Simulation summary

Y2PdCu3Ge4 (space group P-4m2) / r²SCAN / states at the Fermi level 0.31 per eV per atom
orthorhombic Rb2CuFeSe4 (space group Fddd, No. 70) / r²SCAN+rVV10 / states at the Fermi level 0.23 per eV per atom
tetragonal Y5IrZn4 (space group P4/mmm, No. 123) / r²SCAN / states at the Fermi level 0.73 per eV per atom
tetragonal Mg3Pt4In (space group I4/mmm, No. 139) / r²SCAN / states at the Fermi level 0.20 per eV per atom
orthorhombic La3Au4Si4 (space group Immm, No. 71) / r²SCAN / states at the Fermi level 0.36 per eV per atom
monoclinic Zr3BS2 (space group C2/m, No. 12) / r²SCAN / states at the Fermi level 0.25 per eV per atom
monoclinic Rb3NaU2Se6 (space group C2/m, No. 12) / r²SCAN+rVV10 / states at the Fermi level 0.18 per eV per atom
monoclinic Ca8IrGa2 (space group C2/m, No. 12) / r²SCAN / states at the Fermi level 0.76 per eV per atom
orthorhombic Ca2Pt3Ga5 (space group Ibam, No. 72) / r²SCAN / states at the Fermi level 0.31 per eV per atom
orthorhombic Sc2Zn (space group Pnma, No. 62) / r²SCAN / states at the Fermi level 0.37 per eV per atom
orthorhombic Sc4Sb3P (space group Cmmm, No. 65) / r²SCAN / states at the Fermi level 0.15 per eV per atom
orthorhombic ScFeGa (space group Imma, No. 74) / r²SCAN / states at the Fermi level 0.61 per eV per atom
monoclinic titanium diarsenide (space group C2/m, No. 12) / r²SCAN / states at the Fermi level 0.33 per eV per atom
hexagonal Ca2RhAl3 (space group P6_3/mmc, No. 194) / r²SCAN / states at the Fermi level 0.49 per eV per atom
tetragonal V2Rh9Pt (space group P4/mmm, No. 123) / r²SCAN / states at the Fermi level 0.84 per eV per atom
tetragonal BaAgAuSb2 (space group I-4m2, No. 119) / r²SCAN+rVV10 / states at the Fermi level 0.25 per eV per atom
monoclinic Sc8FeAg2 (space group C2/m, No. 12) / r²SCAN / states at the Fermi level 0.42 per eV per atom
tetragonal Zr2Rh4Pt2B (space group I4/mmm, No. 139) / r²SCAN / states at the Fermi level 0.55 per eV per atom
orthorhombic BaAgAuGa2 (space group Imm2, No. 44) / r²SCAN / states at the Fermi level 0.34 per eV per atom
tetragonal LaNi4Ge2 (space group I4/mcm, No. 140) / r²SCAN / states at the Fermi level 0.55 per eV per atom
Cu5AlP (space group P4/mmm) / r²SCAN / states at the Fermi level 0.28 per eV per atom
tetragonal Zr2NbIn (space group P4/mmm, No. 123) / r²SCAN / states at the Fermi level 0.75 per eV per atom
orthorhombic PtAu2Zn4 (space group Cmmm, No. 65) / r²SCAN / states at the Fermi level 0.29 per eV per atom
orthorhombic PbAc3Te2 (space group Immm, No. 71) / r²SCAN+rVV10 / states at the Fermi level 0.34 per eV per atom
orthorhombic BaCrN2 (space group Cmce, No. 64) / r²SCAN / states at the Fermi level 0.19 per eV per atom
trigonal Sr2YbS3 (space group P-3m1, No. 164) / r²SCAN+rVV10 / states at the Fermi level 0.42 per eV per atom
tetragonal PdAgAuSn2 (space group P4/nmm, No. 129) / r²SCAN / states at the Fermi level 0.34 per eV per atom
tetragonal Sc2Ti2GeSi (space group P4mm, No. 99) / r²SCAN / states at the Fermi level 0.44 per eV per atom
orthorhombic YPd7Zn5 (space group Imm2, No. 44) / r²SCAN / states at the Fermi level 0.30 per eV per atom
hexagonal Sc3CoGa3Si2 (space group P-62m, No. 189) / r²SCAN / states at the Fermi level 0.26 per eV per atom
orthorhombic AuTlSb (space group Pna2_1, No. 33) / r²SCAN+rVV10 / states at the Fermi level 0.18 per eV per atom
monoclinic Ba3Mg2Zn4 (space group C2/m, No. 12) / r²SCAN / states at the Fermi level 0.61 per eV per atom